Simulation summary

## AuHO2, 2D form
HSEsol results
remark: doubtful
E_vac − E_VBM: 7.62 eV

## ZnBi2S4, sheet
HSEsol results
E_vac − E_VBM: 6.50 eV

## ordered W0.5Mo0.5O3, 2D form
DFT (PBE) results
remark: doubtful
E_vac − E_VBM: 7.96 eV

## HfSSe, 2D form
WC results
E_vac − E_VBM: 5.82 eV

## ScTeCl, sheet, +1% uniaxial strain along a shortest lattice vector
DFT-LDA results
E_vac − E_VBM: 7.02 eV

## WSSe, 2D form
rSCAN results
remark: doubtful
E_vac − E_VBM: 6.07 eV

## W2SSe3, sheet, +1.6% uniaxial strain in its plane, at right angles to a shortest lattice vector
DFT-LDA results
remark: doubtful
E_vac − E_VBM: 5.71 eV

## ordered W0.5Mo0.5S2, 2D form, -1% uniaxial strain in its plane, at right angles to a shortest lattice vector
MS2 results
E_vac − E_VBM: 6.01 eV

## SnSSe, sheet, -2% biaxial strain in its plane
DFT (PBEsol) results
remark: doubtful
E_vac − E_VBM: 6.03 eV

## InBiPI, 2D form
DFT (PBEsol) results
remark: doubtful
E_vac − E_VBM: 4.44 eV

## SnSe, sheet, on the lattice of GeSe
DFT (PBEsol) results
E_vac − E_VBM: 4.11 eV

## GeBiSbTe4, 2D form
rev-vdW-DF2 results
remark: doubtful
E_vac − E_VBM: 4.76 eV

## HfTiS2Se2, sheet, +3% biaxial strain in its plane
DFT (PBEsol) results
remark: doubtful
E_vac − E_VBM: 5.83 eV

## AlN, 2D form, +0.8% biaxial strain in its plane
hybrid DFT (HSE06) results
E_vac − E_VBM: 6.12 eV

## HfS2, sheet
DFT (r2SCAN) results
E_vac − E_VBM: 6.73 eV

## CdBrI, 2D form, +0.8% biaxial strain in its plane
PBE0@PBE results
remark: doubtful
E_vac − E_VBM: 7.52 eV

## SnS2, 2D form
DFT (PBEsol) results
E_vac − E_VBM: 6.75 eV

## CoBr2, 2D form, -1.5% biaxial strain in its plane
MS2 results
E_vac − E_VBM: 6.37 eV

## ZrSSe, 2D form
DFT (r2SCAN) results
remark: doubtful
E_vac − E_VBM: 6.21 eV

## MoS2, 2D form
DFT (PBEsol) results
E_vac − E_VBM: 5.94 eV

## In2SbF, sheet
RPBE results
remark: doubtful
E_vac − E_VBM: 4.13 eV

## VS2, 2D form, +3% biaxial strain in its plane
hybrid DFT (HSE06) results
E_vac − E_VBM: 6.83 eV

## SnGeTe2, sheet
DFT (r2SCAN) results
remark: doubtful
E_vac − E_VBM: 4.49 eV

## ordered W0.5Mo0.5Se2, 2D form, +2% biaxial strain in its plane
hybrid DFT (HSE06) results
E_vac − E_VBM: 5.73 eV

## InTe, 2D form
DFT-LDA results
E_vac − E_VBM: 5.66 eV

## Sb2Se3, 2D form
MS2 results
E_vac − E_VBM: 5.61 eV

## BiSbGa2Te6, 2D form
DFT-LDA results
remark: doubtful
E_vac − E_VBM: 4.97 eV

## Sc2SeTe2, 2D form
HSEsol results
E_vac − E_VBM: 5.85 eV

## GaSe, sheet
PW91 results
E_vac − E_VBM: 5.88 eV

## PTeAsSe2, 2D form
PW91 results
remark: doubtful: the k-points may have missed a band edge, or a crossing of bands
E_vac − E_VBM: 4.52 eV

## MoSeTe, 2D form
WC results
remark: doubtful
E_vac − E_VBM: 5.54 eV

## InGaSSe, 2D form
HSE06@PBE results
E_vac − E_VBM: 6.26 eV